{"formula": "clean copper (111) surface", "case": "SiH3(NSi2H6) adsorbed on a full inhibitor layer of aniline (bound by aniline → C6H6N* + ½ H2; 5.4 per nm²), in-plane cell area 1.48 nm², pressure of the gas 10 Pa", "xc": "transition-state theory on rev-vdW-DF2//r²SCAN+rVV10", "remark": "not checked against measurements; with estimated vibrations", "log10 of the equilibrium fractional coverage by the intact molecule, ignoring reactions (250 °C)": -9.6}
{"formula": "amorphous SiO2 with 4.1 OH per nm²", "case": "reaction C7H5O2* + H* → PhCOOH at a full inhibitor layer of benzoic acid (bound by PhCOOH + OH* → C7H5O2* + H2O; 3.4 per nm²), 1.45 nm² cell", "xc": "optB88-vdW//r²SCAN+rVV10", "remark": "r2SCAN+rVV10 missed its lab check on layers' densities and losses; an unconfirmed saddle; one patch of a glass that a learned potential made; the slab has a lower form", "activation barrier [eV]": 0.74, "largest barrier from a minimum on the path itself [eV]": 0.78}
{"formula": "hydroxylated rutile SnO2(110), with 4.7 terminal OH and 4.7 bridging OH per nm²", "case": "tetrakis(dimethylamido)hafnium adsorbed on a full inhibitor layer of (dimethylamino)trimethylsilane (bound by SiMe3(NMe2) + H* → SiC3H9* + C2H7N; 2.3 per nm²), 1.29 nm² cell", "xc": "r²SCAN+rVV10", "remark": "not checked against measurements; sensitive to the slab's thickness", "molecular adsorption energy (negative if bound) [eV]": -0.59}
{"formula": "amorphous Al2O3 with an OH density of 7.2 nm⁻², functionalized through Ru(chd)(CO)3 → Ru(chd)(CO)2* + CO, chd = cyclohexadiene", "case": "reaction Ru(chd)(CO)2* + H2 → RuH(CO)2(chd·H)* (and then RuC8H10O2 leaves to the gas), supercell area of 1.11 nm²", "xc": "HSE06-D3(BJ)//r²SCAN+rVV10", "remark": "not checked against measurements; one patch of a glass that a learned potential made; the saddle covers only part of the step; the saddle may be that of another motion; the slab has a lower form", "activation barrier (from the adsorbed state) [eV]": 0.76, "transition-state energy (relative to the separated reactants) [eV]": 0.64}
{"formula": "amorphous HfO2 with 6.7 OH per nm²", "case": "reaction O-H* + Hf(NEtMe)4 → O-Hf(NEtMe)3* + HNEtMe (Hf(NEtMe)4 = tetrakis(ethylmethylamido)hafnium) at a full inhibitor layer of ethanol (bound by EtOH + OH* → C2H5O* + H2O; 5.9 per nm²), less one molecule per cell,, 1.19 nm² cell, gas at 10 Pa", "xc": "transition-state theory on optB88-vdW//r²SCAN+rVV10", "remark": "not checked against measurements; crowded by its periodic images; one patch of a glass that a learned potential made; with estimated vibrations", "log10 of the rate constant of the reaction from the adsorbed state in s⁻¹ (250 °C)": -13.3}
{"formula": "clean TiN(100) surface", "case": "diethylzinc adsorbed on a full inhibitor layer of aniline (bound by aniline → C6H6N* + ½ H2; 4.5 per nm²), supercell area of 1.78 nm²", "xc": "r²SCAN+rVV10", "remark": "not checked against measurements", "molecular adsorption energy (negative if bound) [eV]": -0.51}
{"formula": "clean ruthenium (0001) surface", "case": "reaction HfCl4 → HfCl3* + Cl* at a full inhibitor layer of 3-hexyne (bound by hexyne → C6H9* + ½ H2; 3.2 per nm²), less one molecule per cell,, in-plane cell area 1.57 nm², pressure of the gas 10 Pa", "xc": "transition-state theory on optB88-vdW//r²SCAN+rVV10", "remark": "not checked against measurements; from a constrained structure, not a true saddle; the top may be a constrained point on the way into the layer; with estimated vibrations", "Arrhenius activation energy of the reaction from the adsorbed state (250 °C) [eV]": 0.33, "log10 of the forward rate per site in s⁻¹, ignoring the reverse reaction (250 °C)": 0.7}
{"formula": "clean tungsten (110) surface", "case": "reaction [C4H9S]* + WF6 → F* + [C4H9S]WF5* at a full inhibitor layer of butanethiol (bound by BuSH → C4H9S* + ½ H2; 6.1 per nm²), less one molecule per cell,, in-plane cell area 1.48 nm², pressure of the gas 10 Pa", "xc": "transition-state theory on rev-vdW-DF2//r²SCAN+rVV10", "remark": "not checked against measurements; from a constrained structure, not a true saddle; the product can fall back, so it assumes a further step that takes 1 s; the reference layer relaxed to a lower form; with estimated vibrations", "log10 of the net rate per site in s⁻¹, ignoring competing reactions (250 °C)": -2.2, "log10 of the net rate per site in s⁻¹, ignoring competing reactions (400 °C)": -4.5, "log10 of the net rate per site in s⁻¹, ignoring competing reactions (550 °C)": -6.0}